When the arsenic vacancy near the interface between Al₂O₃ and In-terminated InAs(001) (8.2 Å into the InAs from interface 2, the lower cation-terminated (001) face of InAs against Al2O3, at a site bonded to 4 In) is calculated with DFT-r2SCAN (remark: one site in one model; one charge is only metastable; includes a wider rearrangement of the stack; a charge may be bound only by the small cell; the same calculation in HSE06 missed its lab check), the -2/-3 CTL relative to the InAs VBM is 0.91 eV.